First-principles data

1. HfGeSi2O8 in Pm: MACE-MPA-0 (machine-learned potential) modulus of rigidity (Hill average) 146.6 GPa, aggregate Young's modulus Y (VRH) 365.1 GPa, ν (Hill average) 0.245, v_L (polycrystal) 8.280 km s⁻¹, shear sound speed (polycrystalline) 4.811 km s⁻¹, Debye temperature from elastic wave velocities 750.1 K
2. CdClI in C2/m, monoclinic: PBEsol+D3(BJ) modulus of rigidity (Hill average) 11.29 GPa, aggregate Young's modulus Y (VRH) 29.86 GPa, ν (Hill average) 0.323
3. FeMgIn3 in Pm-3m: PET-OMat-S (machine-learned potential) (remark: not the ground state) modulus of rigidity (Hill average) 12.96 GPa, aggregate Young's modulus Y (VRH) 35.41 GPa, single-crystal elastic constant C11 127.3 GPa, single-crystal elastic constant C12 2.60 GPa, single-crystal elastic constant C44 0.43 GPa, ν (Hill average) 0.366
4. TaRhPdZn in I-4m2, tetragonal: PET-OMat-S (machine-learned potential) modulus of rigidity (Hill average) 73.09 GPa, aggregate Young's modulus Y (VRH) 195.8 GPa, single-crystal elastic constant C11 245.3 GPa, single-crystal elastic constant C12 190.7 GPa, single-crystal elastic constant C13 159.7 GPa, single-crystal elastic constant C33 329.5 GPa
5. In3LaAs2 in P-3m1: PET-MAD-S 1.6 (machine-learned potential) modulus of rigidity (Hill average) 10.17 GPa, aggregate Young's modulus Y (VRH) 28.89 GPa, single-crystal elastic constant C11 79.01 GPa, single-crystal elastic constant C12 73.86 GPa, single-crystal elastic constant C13 29.25 GPa, single-crystal elastic constant C33 119.8 GPa
6. TaRhNi2 in P4/mmm, tetragonal: PET-OMat-S (machine-learned potential) modulus of rigidity (Hill average) 99.55 GPa, aggregate Young's modulus Y (VRH) 260.1 GPa, single-crystal elastic constant C11 333.5 GPa, single-crystal elastic constant C12 196.1 GPa, single-crystal elastic constant C13 167.8 GPa, single-crystal elastic constant C33 295.8 GPa
7. MgCdO2 in P4/nmm, tetragonal: SevenNet-l3i5 (machine-learned potential) modulus of rigidity (Hill average) 56.77 GPa, aggregate Young's modulus Y (VRH) 149.4 GPa, single-crystal elastic constant C11 228.1 GPa, single-crystal elastic constant C12 91.01 GPa, single-crystal elastic constant C13 95.61 GPa, single-crystal elastic constant C33 199.1 GPa
8. LaAg2BiS4 in P2/m, monoclinic: MACE-MPA-0 (machine-learned potential) modulus of rigidity (Hill average) 10.79 GPa, aggregate Young's modulus Y (VRH) 30.43 GPa, ν (Hill average) 0.411, v_L (polycrystal) 3.386 km s⁻¹, shear sound speed (polycrystalline) 1.319 km s⁻¹, Debye temperature from elastic wave velocities 156.2 K
9. K2CdGe in Cmcm, orthorhombic: GGA-PBEsol modulus of rigidity (Hill average) 9.78 GPa, aggregate Young's modulus Y (VRH) 24.71 GPa, ν (Hill average) 0.264, v_L (polycrystal) 3.021 km s⁻¹, shear sound speed (polycrystalline) 1.710 km s⁻¹, Debye temperature from elastic wave velocities 177.1 K
10. Ti2Pd7 in C2/m: MACE-MPA-0 (machine-learned potential) modulus of rigidity (Hill average) 51.89 GPa, aggregate Young's modulus Y (VRH) 139.4 GPa, ν (Hill average) 0.344, v_L (polycrystal) 4.758 km s⁻¹, shear sound speed (polycrystalline) 2.322 km s⁻¹, Debye temperature from elastic wave velocities 307.5 K
11. Y3Co7Cu2 in R-3m, rhombohedral: MACE-MPA-0 (machine-learned potential) modulus of rigidity (Hill average) 36.54 GPa, aggregate Young's modulus Y (VRH) 99.31 GPa, single-crystal elastic constant C11 171.9 GPa, single-crystal elastic constant C12 108.5 GPa, single-crystal elastic constant C13 77.07 GPa, single-crystal elastic constant C33 187.3 GPa
12. MoRh3Al2 in P4/mmm: GGA-PBEsol modulus of rigidity (Hill average) 135.0 GPa, aggregate Young's modulus Y (VRH) 341.0 GPa, single-crystal elastic constant C11 438.0 GPa, single-crystal elastic constant C12 115.8 GPa, single-crystal elastic constant C13 174.6 GPa, single-crystal elastic constant C33 354.4 GPa
13. Ta4Fe2NiPtSn4 in I-4: MACE-MPA-0 (machine-learned potential) modulus of rigidity (Hill average) 61.57 GPa, aggregate Young's modulus Y (VRH) 167.1 GPa, single-crystal elastic constant C11 284.9 GPa, single-crystal elastic constant C12 151.3 GPa, single-crystal elastic constant C13 146.0 GPa, single-crystal elastic constant C33 298.2 GPa
14. GaHfZr2N4 in P2/m, monoclinic, on the lattice of ScHfZr2N4: SevenNet-l3i5 (machine-learned potential) modulus of rigidity (Hill average) 85.72 GPa, aggregate Young's modulus Y (VRH) 227.2 GPa, ν (Hill average) 0.326, v_L (polycrystal) 6.252 km s⁻¹, shear sound speed (polycrystalline) 3.180 km s⁻¹, Debye temperature from elastic wave velocities 464.5 K
15. Nb3Co2Cu in P4/mmm, tetragonal: MACE-MPA-0 (machine-learned potential) modulus of rigidity (Hill average) 44.91 GPa, aggregate Young's modulus Y (VRH) 123.4 GPa, single-crystal elastic constant C11 218.6 GPa, single-crystal elastic constant C12 131.0 GPa, single-crystal elastic constant C13 140.1 GPa, single-crystal elastic constant C33 208.1 GPa
16. Ca2AlNbO6 in Fm-3m, cubic: GGA-PBEsol modulus of rigidity (Hill average) 109.0 GPa, aggregate Young's modulus Y (VRH) 273.5 GPa, single-crystal elastic constant C11 342.3 GPa, single-crystal elastic constant C12 107.7 GPa, single-crystal elastic constant C44 103.7 GPa
17. Y6NbO12 in R-3, rhombohedral: MACE-MPA-0 (machine-learned potential) modulus of rigidity (Hill average) 63.42 GPa, aggregate Young's modulus Y (VRH) 165.7 GPa, single-crystal elastic constant C11 226.0 GPa, single-crystal elastic constant C12 107.2 GPa, single-crystal elastic constant C13 90.87 GPa, single-crystal elastic constant C33 251.9 GPa
18. W5Mn3 in I4/mmm, on the lattice of Fe5Mn3: MACE-MPA-0 (machine-learned potential) modulus of rigidity (Hill average) 162.4 GPa, aggregate Young's modulus Y (VRH) 451.3 GPa, single-crystal elastic constant C11 930.3 GPa, single-crystal elastic constant C12 512.1 GPa, single-crystal elastic constant C13 602.8 GPa, single-crystal elastic constant C33 855.6 GPa
19. NiAs-type MgSe: r²SCAN modulus of rigidity (Hill average) 37.60 GPa, aggregate Young's modulus Y (VRH) 94.89 GPa, single-crystal elastic constant C11 121.0 GPa, single-crystal elastic constant C12 47.40 GPa, single-crystal elastic constant C13 27.70 GPa
20. Hg5ZnSe3Te3 in P3m1, trigonal: Stillinger-Weber (force field) modulus of rigidity (Hill average) 17.40 GPa, aggregate Young's modulus Y (VRH) 46.62 GPa, single-crystal elastic constant C11 71.84 GPa, single-crystal elastic constant C12 37.69 GPa, single-crystal elastic constant C13 34.88 GPa, single-crystal elastic constant C33 78.48 GPa
21. Rb2AgCoCl6 in P-3m1, trigonal: r²SCAN modulus of rigidity (Hill average) 5.95 GPa, aggregate Young's modulus Y (VRH) 15.48 GPa, single-crystal elastic constant C11 30.56 GPa, single-crystal elastic constant C12 9.11 GPa, single-crystal elastic constant C13 1.66 GPa
22. Pb2HgS2Br2 in C2/m, monoclinic: rev-vdW-DF2 modulus of rigidity (Hill average) 9.93 GPa, aggregate Young's modulus Y (VRH) 26.07 GPa, ν (Hill average) 0.313, v_L (polycrystal) 2.355 km s⁻¹, shear sound speed (polycrystalline) 1.228 km s⁻¹
23. Ga3Al2N2As3 in Cm: SevenNet-0 (machine-learned potential) modulus of rigidity (Hill average) 27.24 GPa, aggregate Young's modulus Y (VRH) 72.29 GPa, ν (Hill average) 0.327, v_L (polycrystal) 4.712 km s⁻¹, shear sound speed (polycrystalline) 2.390 km s⁻¹, Debye temperature from elastic wave velocities 304.5 K
24. Zn3CuS4 in P-43m, cubic: r²SCAN modulus of rigidity (Hill average) 26.61 GPa, aggregate Young's modulus Y (VRH) 71.91 GPa, single-crystal elastic constant C11 100.1 GPa, single-crystal elastic constant C12 70.62 GPa, single-crystal elastic constant C44 39.48 GPa, ν (Hill average) 0.351
25. Sc2Co2Ge3 in Cmcm, orthorhombic: PET-OMat-S (machine-learned potential) modulus of rigidity (Hill average) 65.90 GPa, aggregate Young's modulus Y (VRH) 167.1 GPa, ν (Hill average) 0.268, v_L (polycrystal) 5.716 km s⁻¹, shear sound speed (polycrystalline) 3.218 km s⁻¹, Debye temperature from elastic wave velocities 424.2 K
26. CeRuSbO in P4/nmm, on the lattice of CeRuAsO: MACE-MPA-0 (machine-learned potential) modulus of rigidity (Hill average) 57.99 GPa, aggregate Young's modulus Y (VRH) 156.4 GPa, single-crystal elastic constant C11 254.0 GPa, single-crystal elastic constant C12 180.1 GPa, single-crystal elastic constant C13 151.9 GPa, single-crystal elastic constant C33 164.4 GPa
27. CdIrF6 in R-3, rhombohedral, on the lattice of HgIrF6: r²SCAN modulus of rigidity (Hill average) 12.86 GPa, aggregate Young's modulus Y (VRH) 32.72 GPa, single-crystal elastic constant C11 32.05 GPa, single-crystal elastic constant C12 11.32 GPa, single-crystal elastic constant C13 23.13 GPa, single-crystal elastic constant C33 58.10 GPa
28. CsRbNiH4 in I-4m2, tetragonal: GGA-PBEsol modulus of rigidity (Hill average) 5.81 GPa, aggregate Young's modulus Y (VRH) 15.30 GPa, single-crystal elastic constant C11 18.11 GPa, single-crystal elastic constant C12 10.80 GPa, single-crystal elastic constant C13 10.13 GPa
29. FeWSe4 in P2/c, monoclinic: PET-OMat-S (machine-learned potential) modulus of rigidity (Hill average) 62.25 GPa, aggregate Young's modulus Y (VRH) 152.3 GPa, ν (Hill average) 0.224, v_L (polycrystal) 4.615 km s⁻¹, shear sound speed (polycrystalline) 2.754 km s⁻¹, Debye temperature from elastic wave velocities 341.7 K
30. Sr3PbS4 in P4/mmm, tetragonal: PET-OMat-S+D3(BJ) (machine-learned potential) modulus of rigidity (Hill average) 32.55 GPa, aggregate Young's modulus Y (VRH) 81.00 GPa, single-crystal elastic constant C11 93.81 GPa, single-crystal elastic constant C12 47.94 GPa, single-crystal elastic constant C13 16.15 GPa, single-crystal elastic constant C33 126.8 GPa
31. LaNbO4 in I41/amd, tetragonal: SevenNet-l3i5+D3(BJ) (machine-learned potential) modulus of rigidity (Hill average) 32.47 GPa, aggregate Young's modulus Y (VRH) 88.78 GPa, single-crystal elastic constant C11 187.9 GPa, single-crystal elastic constant C12 51.63 GPa, single-crystal elastic constant C13 76.87 GPa, single-crystal elastic constant C33 228.7 GPa
32. Cu2ScInS4 in P2221, orthorhombic: MACE-MPA-0 (machine-learned potential) modulus of rigidity (Hill average) 16.48 GPa, aggregate Young's modulus Y (VRH) 45.53 GPa, ν (Hill average) 0.381, v_L (polycrystal) 4.645 km s⁻¹, shear sound speed (polycrystalline) 2.036 km s⁻¹, Debye temperature from elastic wave velocities 245.5 K